Simulation summary

- BaHgSnSr [F-43m, cubic]: LDA longitudinal wave velocity of the polycrystalline aggregate 3.066 km s⁻¹, S-wave velocity of the polycrystalline material 1.776 km s⁻¹, θD^el 184.6 K